At the r2SCAN+rVV10 level, Ga2TeSe (P63mc) (-3% biaxial strain in the (0001) plane) shows an average volume per atom of 26.3 A^3/atom.
According to PET-OMat-S+D3(BJ) (machine-learned potential), Cs2Cd3P2Se (No. 191) (remark: without LO-TO splitting) has a highest-frequency Γ mode without LO–TO splitting of 417 cm^-1.